DFT (r2SCAN) gives Zn4Ge2O7(O3) (Imm2) a lattice thermal conductivity along a at 300 K by the Boltzmann equation in r2SCAN of 4.74 W/(m K), a lattice thermal conductivity along b at 300 K by the Boltzmann equation in r2SCAN of 4.52 W/(m K), a lattice thermal conductivity along c at 300 K by the Boltzmann equation in r2SCAN of 5.98 W/(m K), a free path beyond which half of the heat is carried at 300 K by the Boltzmann equation in r2SCAN of 61.0 nm, a mean lattice thermal conductivity with one isotope of each element at 300 K by the Boltzmann equation in r2SCAN of 5.13 W/(m K) and a share of the heat-carrying phonons' scattering that is by four-phonon collisions at 300 K by the Boltzmann equation in r2SCAN of 21.4 %.
r2SCAN+rVV10 gives CuGaGeTe4 (I-4) a lattice thermal conductivity along a at 300 K by the Boltzmann equation in r2SCAN of 5.12 W/(m K), a lattice thermal conductivity along b at 300 K by the Boltzmann equation in r2SCAN of 5.12 W/(m K), a lattice thermal conductivity along c at 300 K by the Boltzmann equation in r2SCAN of 4.63 W/(m K), a free path beyond which half of the heat is carried at 300 K by the Boltzmann equation in r2SCAN of 71.6 nm, a mean lattice thermal conductivity with one isotope of each element at 300 K by the Boltzmann equation in r2SCAN of 5.08 W/(m K) and a share of the heat-carrying phonons' scattering that is by four-phonon collisions at 300 K by the Boltzmann equation in r2SCAN of 8.2 %.
DFT (r2SCAN) predicts that PbGa2O4 (Ama2) has a lattice thermal conductivity along a at 300 K by the Boltzmann equation in r2SCAN of 1.18 W/(m K), a lattice thermal conductivity along b at 300 K by the Boltzmann equation in r2SCAN of 1.32 W/(m K), a lattice thermal conductivity along c at 300 K by the Boltzmann equation in r2SCAN of 1.16 W/(m K), a free path beyond which half of the heat is carried at 300 K by the Boltzmann equation in r2SCAN of 3.6 nm, a mean lattice thermal conductivity with one isotope of each element at 300 K by the Boltzmann equation in r2SCAN of 1.22 W/(m K) and a share of the heat-carrying phonons' scattering that is by four-phonon collisions at 300 K by the Boltzmann equation in r2SCAN of 29.7 %.
DFT (r2SCAN) predicts that Ag2Al2Te3S (C2) has a lattice thermal conductivity along a at 300 K by the Boltzmann equation in r2SCAN of 1.18 W/(m K), a lattice thermal conductivity along b at 300 K by the Boltzmann equation in r2SCAN of 1.17 W/(m K), a lattice thermal conductivity along c at 300 K by the Boltzmann equation in r2SCAN of 1.13 W/(m K), a free path beyond which half of the heat is carried at 300 K by the Boltzmann equation in r2SCAN of 46.3 nm, a mean lattice thermal conductivity with one isotope of each element at 300 K by the Boltzmann equation in r2SCAN of 1.12 W/(m K) and a share of the heat-carrying phonons' scattering that is by four-phonon collisions at 300 K by the Boltzmann equation in r2SCAN of 21.6 %.
r2SCAN+rVV10 predicts that Cu2MgGeTe4 (I-42m) has a lattice thermal conductivity along a at 300 K by the Boltzmann equation in r2SCAN of 6.68 W/(m K), a lattice thermal conductivity along b at 300 K by the Boltzmann equation in r2SCAN of 6.68 W/(m K), a lattice thermal conductivity along c at 300 K by the Boltzmann equation in r2SCAN of 5.22 W/(m K), a free path beyond which half of the heat is carried at 300 K by the Boltzmann equation in r2SCAN of 93.8 nm, a mean lattice thermal conductivity with one isotope of each element at 300 K by the Boltzmann equation in r2SCAN of 6.31 W/(m K) and a share of the heat-carrying phonons' scattering that is by four-phonon collisions at 300 K by the Boltzmann equation in r2SCAN of 18.0 %.
r2SCAN+rVV10 predicts that InAsSe (Pnma) has a lattice thermal conductivity along a at 300 K by the Boltzmann equation in r2SCAN of 4.19 W/(m K), a lattice thermal conductivity along b at 300 K by the Boltzmann equation in r2SCAN of 10.93 W/(m K), a lattice thermal conductivity along c at 300 K by the Boltzmann equation in r2SCAN of 0.93 W/(m K), a free path beyond which half of the heat is carried at 300 K by the Boltzmann equation in r2SCAN of 49.4 nm, a mean lattice thermal conductivity with one isotope of each element at 300 K by the Boltzmann equation in r2SCAN of 5.39 W/(m K) and a share of the heat-carrying phonons' scattering that is by four-phonon collisions at 300 K by the Boltzmann equation in r2SCAN of 9.5 %.
DFT (r2SCAN) gives LuAgSe2 (P212121) a lattice thermal conductivity along a at 300 K by the Boltzmann equation in r2SCAN of 0.87 W/(m K), a lattice thermal conductivity along b at 300 K by the Boltzmann equation in r2SCAN of 0.76 W/(m K), a lattice thermal conductivity along c at 300 K by the Boltzmann equation in r2SCAN of 0.87 W/(m K), a free path beyond which half of the heat is carried at 300 K by the Boltzmann equation in r2SCAN of 25.7 nm, a mean lattice thermal conductivity with one isotope of each element at 300 K by the Boltzmann equation in r2SCAN of 0.84 W/(m K) and a share of the heat-carrying phonons' scattering that is by four-phonon collisions at 300 K by the Boltzmann equation in r2SCAN of 17.8 %.
r2SCAN+rVV10 gives Cu2ZnSiTeSe3 (Cm) a lattice thermal conductivity along a at 300 K by the Boltzmann equation in r2SCAN of 6.15 W/(m K), a lattice thermal conductivity along b at 300 K by the Boltzmann equation in r2SCAN of 5.42 W/(m K), a lattice thermal conductivity along c at 300 K by the Boltzmann equation in r2SCAN of 5.77 W/(m K), a free path beyond which half of the heat is carried at 300 K by the Boltzmann equation in r2SCAN of 137.3 nm, a mean lattice thermal conductivity with one isotope of each element at 300 K by the Boltzmann equation in r2SCAN of 5.77 W/(m K) and a share of the heat-carrying phonons' scattering that is by four-phonon collisions at 300 K by the Boltzmann equation in r2SCAN of 12.8 %.
r2SCAN+rVV10 gives K2GeP2 (Ibam) a lattice thermal conductivity along a at 300 K by the Boltzmann equation in r2SCAN of 1.52 W/(m K), a lattice thermal conductivity along b at 300 K by the Boltzmann equation in r2SCAN of 1.29 W/(m K), a lattice thermal conductivity along c at 300 K by the Boltzmann equation in r2SCAN of 3.28 W/(m K), a free path beyond which half of the heat is carried at 300 K by the Boltzmann equation in r2SCAN of 17.6 nm, a mean lattice thermal conductivity with one isotope of each element at 300 K by the Boltzmann equation in r2SCAN of 2.05 W/(m K) and a share of the heat-carrying phonons' scattering that is by four-phonon collisions at 300 K by the Boltzmann equation in r2SCAN of 11.9 %.
DFT (r2SCAN) gives Mg2PN3 (Cmc21) a lattice thermal conductivity along a at 300 K by the Boltzmann equation in r2SCAN of 22.69 W/(m K), a lattice thermal conductivity along b at 300 K by the Boltzmann equation in r2SCAN of 29.11 W/(m K), a lattice thermal conductivity along c at 300 K by the Boltzmann equation in r2SCAN of 32.26 W/(m K), a free path beyond which half of the heat is carried at 300 K by the Boltzmann equation in r2SCAN of 105.6 nm, a mean lattice thermal conductivity with one isotope of each element at 300 K by the Boltzmann equation in r2SCAN of 28.73 W/(m K) and a share of the heat-carrying phonons' scattering that is by four-phonon collisions at 300 K by the Boltzmann equation in r2SCAN of 5.3 %.
r2SCAN+rVV10 gives sulvanite Cu3NbTe4 (P-43m) a lattice thermal conductivity along a at 300 K by the Boltzmann equation in r2SCAN of 5.68 W/(m K), a lattice thermal conductivity along b at 300 K by the Boltzmann equation in r2SCAN of 5.68 W/(m K), a lattice thermal conductivity along c at 300 K by the Boltzmann equation in r2SCAN of 5.68 W/(m K), a free path beyond which half of the heat is carried at 300 K by the Boltzmann equation in r2SCAN of 85.7 nm, a mean lattice thermal conductivity with one isotope of each element at 300 K by the Boltzmann equation in r2SCAN of 5.78 W/(m K) and a share of the heat-carrying phonons' scattering that is by four-phonon collisions at 300 K by the Boltzmann equation in r2SCAN of 8.7 %.
r2SCAN+rVV10 predicts that K2NaInSb2 (Cmce) has a lattice thermal conductivity along a at 300 K by the Boltzmann equation in r2SCAN of 1.83 W/(m K), a lattice thermal conductivity along b at 300 K by the Boltzmann equation in r2SCAN of 0.89 W/(m K), a lattice thermal conductivity along c at 300 K by the Boltzmann equation in r2SCAN of 1.86 W/(m K), a free path beyond which half of the heat is carried at 300 K by the Boltzmann equation in r2SCAN of 24.7 nm, a mean lattice thermal conductivity with one isotope of each element at 300 K by the Boltzmann equation in r2SCAN of 1.53 W/(m K) and a share of the heat-carrying phonons' scattering that is by four-phonon collisions at 300 K by the Boltzmann equation in r2SCAN of 7.3 %.
DFT (r2SCAN) predicts that chalcopyrite magnesium silicon arsenide has a lattice thermal conductivity along a at 300 K by the Boltzmann equation in r2SCAN of 20.92 W/(m K), a lattice thermal conductivity along b at 300 K by the Boltzmann equation in r2SCAN of 20.92 W/(m K), a lattice thermal conductivity along c at 300 K by the Boltzmann equation in r2SCAN of 21.35 W/(m K), a free path beyond which half of the heat is carried at 300 K by the Boltzmann equation in r2SCAN of 232.0 nm, a mean lattice thermal conductivity with one isotope of each element at 300 K by the Boltzmann equation in r2SCAN of 21.30 W/(m K) and a share of the heat-carrying phonons' scattering that is by four-phonon collisions in r2SCAN at 300 K of 10.8 %.
DFT (r2SCAN) predicts that orthorhombic calcium metagermanate perovskite has a lattice thermal conductivity along a at 300 K by the Boltzmann equation in r2SCAN of 8.83 W/(m K), a lattice thermal conductivity along b at 300 K by the Boltzmann equation in r2SCAN of 9.25 W/(m K), a lattice thermal conductivity along c at 300 K by the Boltzmann equation in r2SCAN of 8.36 W/(m K), a free path beyond which half of the heat is carried at 300 K by the Boltzmann equation in r2SCAN of 31.4 nm, a mean lattice thermal conductivity with one isotope of each element at 300 K by the Boltzmann equation in r2SCAN of 8.91 W/(m K) and a share of the heat-carrying phonons' scattering that is by four-phonon collisions at 300 K by the Boltzmann equation in r2SCAN of 6.9 %.
DFT (r2SCAN) gives Mg2Si5N8 (Cc) a lattice thermal conductivity along a at 300 K by the Boltzmann equation in r2SCAN of 9.77 W/(m K), a lattice thermal conductivity along b at 300 K by the Boltzmann equation in r2SCAN of 6.64 W/(m K), a lattice thermal conductivity along c at 300 K by the Boltzmann equation in r2SCAN of 11.71 W/(m K), a free path beyond which half of the heat is carried at 300 K by the Boltzmann equation in r2SCAN of 174.1 nm, a mean lattice thermal conductivity with one isotope of each element at 300 K by the Boltzmann equation in r2SCAN of 9.21 W/(m K) and a share of the heat-carrying phonons' scattering that is by four-phonon collisions at 300 K by the Boltzmann equation in r2SCAN of 8.4 %.
DFT (r2SCAN) predicts that Sr3As4 (Fdd2) has a lattice thermal conductivity along a at 300 K by the Boltzmann equation in r2SCAN of 1.73 W/(m K), a lattice thermal conductivity along b at 300 K by the Boltzmann equation in r2SCAN of 1.55 W/(m K), a lattice thermal conductivity along c at 300 K by the Boltzmann equation in r2SCAN of 1.62 W/(m K), a free path beyond which half of the heat is carried at 300 K by the Boltzmann equation in r2SCAN of 28.4 nm, a mean lattice thermal conductivity with one isotope of each element at 300 K by the Boltzmann equation in r2SCAN of 1.64 W/(m K) and a share of the heat-carrying phonons' scattering that is by four-phonon collisions at 300 K by the Boltzmann equation in r2SCAN of 4.9 %.